First-principles data

NbRuNiAl in I-4m2
functional: r2SCAN meta-GGA
density of states within about 0.2 eV of the Fermi level: 0.605 states/eV per atom
mean Fermi velocity: 2.483 10⁵ m/s

Mn2Ni12AlCd in I4/mmm
functional: r2SCAN meta-GGA
calculated band gap: 0.00 eV

Pb3SSeTe in C2/m, (100) surface, 19.5 Å film
functional: HISS
calculated smallest direct gap: 1.004 eV

AlVNb2O8 in Cm
functional: MVS
calculated band gap: 0.21 eV

Ba5Au2Ga in Fmmm, Li substituting for Au, 1 in 8
functional: DFT (PBEsol)
density of states within about 0.4 eV of the Fermi level: 1.050 states/eV per atom

Ti5Pd2NiSi8 in Pm
functional: MS2
density of states within about 0.4 eV of the Fermi level: 0.435 states/eV per atom

SnGeTe in P21/m
functional: DFT-LDA
remark: doubtful: it includes the strain energy of another functional's geometry
energy of mixing from Sn2Te and Ge2Te in the Cmcm structure: 56.08 meV/atom

Cs2K2OsO4 (010) surface in C2/m, 12.8 Å thick layer
functional: r2SCAN meta-GGA
surface energy: 0.49 J/m²

Ba2GeNAs (010) surface in P21/m, 4.2 Å thick layer
functional: r2SCAN meta-GGA
surface energy: 0.39 J/m²

Ge3Si2C in P3m1
functional: DFT (PBEsol)
energy of formation: 0.40 eV per atom

Hg2Zn3S2Te3 (100) surface in Imm2, 8.4 Å thick layer
functional: DFT (PBEsol)
calculated band gap: 0.70 eV

Pd3Ag2Sn in P2/m
functional: DFT (PBEsol)
remark: without LO-TO splitting
top optical phonon: 207 cm⁻¹

VAl12 in Im-3, neutral Al vacancy (Vac(Al)), supercell size: 52 atoms, chemical potential limit: Al-rich
functional: HSE06 hybrid DFT
remark: doubtful: it includes the strain energy of another functional's geometry
defect formation energy: 0.76 eV

Sc2Ir3In2 in Cm
functional: HISS
calculated band gap: 0.00 eV

MgCrGaS4 in Imma, neutral Ga-on-Cr antisite, 28-atom cell, from the pure elements
functional: HSE06 hybrid DFT
remark: doubtful: it includes the strain energy of another functional's geometry
defect formation energy: 1.11 eV

Mg2PN3 in Cmc21, Sn on the P site (Sn(P)), 1 of 12 replaced
functional: r2SCAN meta-GGA
lattice constant a: 9.789 Å
lattice constant b: 5.686 Å
lattice constant c: 4.761 Å
mean distance from the doped site to its 4 nearest neighbours: 1.999 Å
change in volume per atom: 2.412 %